First-principles data

Calculations on Ni5Al3 (space group Cmmm) with r²SCAN yield a maximum phonon frequency of 418 cm⁻¹, a DOS-weighted average phonon frequency ωav of 240 cm⁻¹, a ΘD from the first moment of the phonon DOS of 461 K, a widest phononic band gap of 28 cm⁻¹, a zero-point energy correction of 44.7 meV per atom and a mass-specific isochoric heat capacity at 298 K of 0.472 J/g·K.
Calculations on Chevrel phase CaMo6S8 with r²SCAN yield a maximum phonon frequency of 437 cm⁻¹, a DOS-weighted average phonon frequency ωav of 232 cm⁻¹, a ΘD from the first moment of the phonon DOS of 444 K, a widest phononic band gap of 64 cm⁻¹, a zero-point energy correction of 43.1 meV per atom and a mass-specific isochoric heat capacity at 298 K of 0.381 J/g·K.